| compound | space group | system | measured | theory | result |
|---|---|---|---|---|---|
| KNaSrHgSbAs | Pmc21 | - | - | r²SCAN | ΔE_f -0.8 eV atom⁻¹ |
| W3Ge(100) | No. 223 | - | - | r²SCAN | work function 4.5 eV |
| Li2O | Fm-3m | - | band gap = 8.0 eV (single crystal) | HSE | calculated E_g 6.7 eV |
| CsZnScS3 | No. 63 | - | - | HSE | calculated E_g 3.2 eV |
| NaBiSe2 | No. 92 | - | - | r2SCAN+rVV10 | shear modulus G 21 GPa; Young's modulus 51 GPa |
| Zr2BeB3(10-11) | No. 191 | - | - | r²SCAN | surface formation energy 3.3 J/m^2 |
| Gd2SiB | No. 38 | - | - | r²SCAN | magnetic moment per atom 0.0 Bohr magnetons per atom |
| ScIrSi | No. 62 | - | - | r²SCAN | D_calc 9.23 g/cc; energy above the convex hull of competing phases -116 meV per atom; cohesion energy 6.51 eV atom⁻¹; density of states at the Fermi energy 0.26 per eV per atom |
| Rb2ZnBr4 (rubidium zinc bromide) | No. 62 | - | - | HSE | calculated E_g 5.0 eV |
| Y3GeSe2 | Immm | - | - | r2SCAN+rVV10 | volume 24 Å^3/atom |
| ordered CsMg0.5Cd0.5Br3(110) | No. 225 | - | - | r2SCAN+rVV10 | surface formation energy 0.4 J/m^2 |
| PaRuGe | No. 63 | - | - | r²SCAN | root mean square Fermi velocity 2.61 10⁵ m/s |
| Cu5Al9TiS20 | No. 166 | - | - | r²SCAN | lowest plasma frequency ω_p along any direction 1.81 eV; plasma frequency maximized over polarization directions 2.27 eV; plasma frequency ω_p along a 2.27 eV; plasma energy along the b direction 2.27 eV; plasma frequency along the c axis 1.81 eV; root mean square Fermi velocity 2.45 10⁵ m/s |
| SiP4SeCl2 | P-1 | - | - | r2SCAN+rVV10 | volume 25 Å^3/atom |
| ordered ZnTe0.8S0.2(100) | No. 44 | - | - | r2SCAN+rVV10 | surface formation energy 0.4 J/m^2 |
| ZrSnN2 | R3m | - | - | r²SCAN | volume 17 Å^3/atom |
| ceria (CeO2) | Fm-3m | - | - | r²SCAN | magnetic moment per atom 0.0 Bohr magnetons per atom |
| Cs2GeCl3F | Pnma | - | - | r²SCAN | r2SCAN-calculated ε_inf 2.85 |
| GeB2Te | No. 122 | temperature: 300 | - | HSE | κ_ph at 300 K along the most thermally conductive direction, from the BTE at the HSE06 level 88.88 W/mK; average isotopically pure lattice thermal conductivity at 300 K (BTE, HSE06) 208.07 W/mK; fraction of the scattering of heat-carrying phonons arising from four-phonon (4ph) processes in an HSE06 Boltzmann transport calculation at 300 K 2.7 %; phonon mean free path at 50% cumulative lattice thermal conductivity at 300 K (BTE, HSE06) 306.6 nm; phonon thermal conductivity along a at 300 K from the BTE with HSE06 force constants 88.88 W/mK; lattice thermal conductivity along the b axis at 300 K from the Boltzmann transport equation with HSE06 88.88 W/mK |
| Cs2ZnGeTe4 | C2/c | temperature: 300 | - | r2SCAN+rVV10 | r2SCAN-BTE phonon thermal conductivity at 300 K, maximised over all directions 0.37 W/mK; average LTC at 300 K excluding isotope scattering, from r2SCAN Boltzmann transport calculations 0.31 W/mK; τ_4ph⁻¹/τ_tot⁻¹ for heat-carrying modes (r2SCAN-BTE, T = 300 K) 16.5 %; Λ at κ_cum/κ_L = 0.5 (r2SCAN phonon BTE, 300 K) 10.4 nm; phononic thermal conductivity κ_ph parallel to the crystallographic a axis at 300 K from the BTE at the r2SCAN level 0.37 W/mK; lattice thermal cond. κ_latt ∥ b (T = 300 K, r2SCAN, Boltzmann eq.) 0.35 W/mK |
| In2SnTe3 | No. 139 | - | - | r2SCAN+rVV10 | volume 31 Å^3/atom |
| Re8OsIr | No. 38 | - | - | r²SCAN | shear modulus G 207 GPa; Young's modulus 529 GPa |
| Ba3Ga2Ge4 | P-62m | - | - | r²SCAN | shear modulus G 36 GPa; Young's modulus 86 GPa |
| Cs3CdGaS4 | P212121 | - | - | HSE | ΔE_f -1.2 eV atom⁻¹ |